First-principles data

formula & space group & functional & direction-averaged linear expansion coefficient α_L(300 K) computed with the r2SCAN functional [ppm/K] & r²SCAN mean coefficient of linear thermal expansion (CLTE) between 300 and 1000 K [ppm/K] & Grüneisen γ (300 K, r²SCAN) & constant-volume thermal pressure coefficient at 300 K from the r2SCAN functional [MPa/K] \\
\hline
orthorhombic ScLaSe3 & Pnma, #62 & r2SCAN, quasi-harmonic to first order & 11.4 & 11.8 & 1.43 & 2.18 \\